Computed values

Calculations on Sc,V-codoped polar orthorhombic Hf<sub>0.5</sub>Zr<sub>0.5</sub>O<sub>2</sub> (Pca2₁) with 9.38% Sc and 9.38% V on the cation sites (unstressed, one Hf<sub>13</sub>Zr<sub>13</sub>Sc<sub>3</sub>V<sub>3</sub>O<sub>64</sub> special quasi-random structure, single-domain, long axis labelled 1, positive 3 along the polarization relative to the fluorite parent phase) with LDA (remark: not checked against measurements; uncertain, as one strain is very soft) yield a piezoelectric strain constant d<sub>31</sub> of -3.5 pm/V, a piezoelectric strain constant d<sub>32</sub> of -2.0 pm/V, a piezoelectric strain constant d<sub>15</sub> of -25.6 pm/V and a piezoelectric strain constant d<sub>24</sub> of 3.8 pm/V. With GGA-PBEsol, we obtain for Y,P-codoped polar orthorhombic Hf<sub>0.5</sub>Zr<sub>0.5</sub>O<sub>2</sub> (Pca2₁) with 6.25% Y and 6.25% P on the cation sites (unstressed, one Hf<sub>14</sub>Zr<sub>14</sub>Y<sub>2</sub>P<sub>2</sub>O<sub>64</sub> special quasi-random structure, single-domain, long axis labelled 1, positive 3 along the polarization relative to the fluorite parent phase) (remark: not checked against measurements) a piezoelectric strain constant d<sub>31</sub> of -2.3 pm/V, a piezoelectric strain constant d<sub>32</sub> of -4.0 pm/V, a piezoelectric strain constant d<sub>15</sub> of 0.6 pm/V and a piezoelectric strain constant d<sub>24</sub> of 11.0 pm/V.